Calculated properties

[HSE06 on r2SCAN geometries] amorphous indium zinc oxide with an atomic In:Zn ratio of 2:1, In atom (bonded to 6 O; 3.69 Å from the defect) at interstitial H (charge -1; as H on metal; nearest metals Zn at 1.7 Å, In at 1.9 Å, Zn at 2.8 Å, Zn at 3.0 Å and Zn at 3.4 Å) (remark: such values missed their lab check, which had only other elements; a learned potential made the glass; usually not the lowest form at this charge; includes a lasting rearrangement of the glass): quadrupole coupling constant C_Q of ¹¹⁵In = 188 MHz
[r2SCAN] amorphous indium zinc oxide with an atomic In:Zn ratio of 1:2, In atom (bonded to 6 O; 3.45 Å from the defect) at interstitial H (charge -1; as H on metal; nearest metals In at 1.9 Å, In at 2.0 Å, Zn at 2.8 Å, In at 2.9 Å and Zn at 3.1 Å) (remark: such values missed their lab check, which had only other elements; a learned potential made the glass; usually not the lowest form at this charge): quadrupole coupling constant C_Q of ¹¹⁵In = -147 MHz, quadrupolar asymmetry parameter η_Q = 0.65
[r2SCAN] glassy In2O3, In atom (bonded to 6 O at 2.06 to 2.25 Å), pristine, quenched model 6 (remark: such values missed their lab check, which had only other elements; a learned potential made the glass): quadrupole coupling constant C_Q of ¹¹⁵In = -121 MHz, quadrupolar asymmetry parameter η_Q = 0.09
[HSE06 on r2SCAN geometries] amorphous indium gallium oxide with an atomic In:Ga ratio of 3:1, In atom (bonded to 6 O at 2.12 to 2.38 Å), pristine, quenched model 5 (remark: such values missed their lab check, which had only other elements; a learned potential made the glass): quadrupole coupling constant C_Q of ¹¹⁵In = -185 MHz
[r2SCAN] amorphous indium gallium oxide with an atomic In:Ga ratio of 2:1, In atom (bonded to 5 O; 2.63 Å from the defect) at interstitial H (charge +1; as a hydroxyl; nearest metals Ga at 2.4 Å, In at 2.6 Å, Ga at 2.9 Å, In at 2.9 Å and In at 3.1 Å) (remark: such values missed their lab check, which had only other elements; a learned potential made the glass): quadrupole coupling constant C_Q of ¹¹⁵In = -201 MHz, quadrupolar asymmetry parameter η_Q = 0.05
[r2SCAN] amorphous 2:3:1 indium-gallium-zinc oxide, In atom (bonded to 6 O; 3.92 Å from the defect) at an O vacancy holding one H (charge +1; as H on metal; the missing O was bonded to 3 In and 1 Ga; nearest metals In at 2.3 Å, In at 2.4 Å, Ga at 2.4 Å, In at 2.5 Å and Ga at 2.8 Å) (remark: such values missed their lab check, which had only other elements; a learned potential made the glass): quadrupole coupling constant C_Q of ¹¹⁵In = -239 MHz, quadrupolar asymmetry parameter η_Q = 0.73
[r2SCAN] amorphous indium zinc oxide with an atomic In:Zn ratio of 1:3, In atom (bonded to 5 O; 3.91 Å from the defect) at an O vacancy holding one H (charge +1; as H on metal; the missing O was bonded to 1 In and 3 Zn; nearest metals Zn at 1.8 Å, Zn at 2.0 Å, In at 2.4 Å, Zn at 2.5 Å and Zn at 3.0 Å) (remark: such values missed their lab check, which had only other elements; a learned potential made the glass): quadrupole coupling constant C_Q of ¹¹⁵In = 287 MHz, quadrupolar asymmetry parameter η_Q = 0.83
[HSE06 on r2SCAN geometries] amorphous indium zinc oxide with an atomic In:Zn ratio of 5:1, In atom (bonded to 6 O; 3.77 Å from the defect) (the higher in coupling of 2 such) at an O vacancy holding two H (charge 0; as two H on metals; the missing O was bonded to 2 In and 1 Zn; nearest metals Zn at 2.0 Å, In at 2.2 Å, In at 2.5 Å, Zn at 2.7 Å and In at 3.5 Å) (remark: such values missed their lab check, which had only other elements; a learned potential made the glass; includes a lasting rearrangement of the glass): quadrupole coupling constant C_Q of ¹¹⁵In = 282 MHz
[r2SCAN] amorphous In-Ga-Zn oxide (In:Ga:Zn = 3:1:1), In atom (bonded to 5 O and 1 H; to 6 O without the defect; 1.91 Å from the defect) at an O vacancy with one H 3.6 Å away (charge -1; as H on metal; the missing O was bonded to 2 In and 1 Zn; the metals nearest to the vacant site are In at 1.6 Å, In at 2.1 Å, In at 2.2 Å, Zn at 2.6 Å and Zn at 3.1 Å) (remark: such values missed their lab check, which had only other elements; a learned potential made the glass; it may ionize in a larger cell; metals trap two of the electrons, and in HSE06 such forms are almost never as stable as charge +1): quadrupole coupling constant C_Q of ¹¹⁵In = 285 MHz, quadrupolar asymmetry parameter η_Q = 0.35
[HSE06 on r2SCAN geometries] amorphous In-Ga-Zn oxide (In:Ga:Zn = 3:2:1), In atom (bonded to 6 O; 3.66 Å from the defect) at an O vacancy holding one H (charge +1; as H on metal; the missing O was bonded to 2 In, 1 Ga and 1 Zn; nearest metals Ga at 1.8 Å, Zn at 2.1 Å, In at 2.2 Å, In at 2.5 Å and In at 3.4 Å) (remark: such values missed their lab check, which had only other elements; a learned potential made the glass): quadrupole coupling constant C_Q of ¹¹⁵In = 272 MHz
[r2SCAN] amorphous 2:1:3 indium-gallium-zinc oxide, In atom (bonded to 6 O; 3.64 Å from the defect) at interstitial H (charge +1; as a hydroxyl; nearest metals In at 2.6 Å, Ga at 2.6 Å, In at 2.7 Å, In at 3.1 Å and In at 3.2 Å) (remark: such values missed their lab check, which had only other elements; a learned potential made the glass; includes a lasting rearrangement of the glass): quadrupole coupling constant C_Q of ¹¹⁵In = 222 MHz, quadrupolar asymmetry parameter η_Q = 0.36
[r2SCAN] amorphous indium gallium oxide with an atomic In:Ga ratio of 1:2, In atom (bonded to 6 O at 2.08 to 2.33 Å), pristine, quenched model 3 (remark: such values missed their lab check, which had only other elements; a learned potential made the glass; the sign means little, as η is near 1): quadrupole coupling constant C_Q of ¹¹⁵In = 247 MHz, quadrupolar asymmetry parameter η_Q = 0.99